Calculated properties

An O atom (bonded to 3 Ga; 3.84 Å from the defect) at an O vacancy holding one H (charge +1; as H on metal; the missing O was bonded to 1 In and 2 Ga; nearest metals Ga at 1.7 Å, In at 2.1 Å, Ga at 2.3 Å, Ga at 3.2 Å and Ga at 3.4 Å) in In-Ga-O in the amorphous phase (In:Ga at. ratio 1:5) was studied in r2SCAN (remark: not checked against measurements; a learned potential made the glass; without the cell's charged background, about 0.2 eV higher per unit of positive charge; with the core hole its sign may differ), where its O 1s binding energy shift in the initial-state approximation, relative to the O mean in the pristine film equals 1.03 eV and its initial-state oxygen 1s core-electron binding energy minus that of the same atom without the defect equals 0.33 eV.
a short-circuited Pt(111)/wurtzite Al<sub>0.67</sub>Sc<sub>0.33</sub>N(0001)/Pt(111) capacitor (8 cation planes thick, ordered alloy with zigzag chains of the rarer cation, fcc Pt strained to fit the film, abrupt single-domain model, with Hf in place of all the outermost cations at its top interface, polarized toward the top interface) was studied in LDA on r2SCAN+rVV10 geometries (remark: not checked against measurements), where its ΔΦ<sub>Bn</sub> (top interface, vs. stoichiometric interface) equals -1.12 eV.